DFT results

formula, symmetry, method, remark, energy of mixing from HfNbPd and HfNbNi in the P4/nmm structure [meV/atom]
Hf2Nb2NiPd, P4mm, HSE06, doubtful: it includes the strain energy of another functional's geometry, 7.829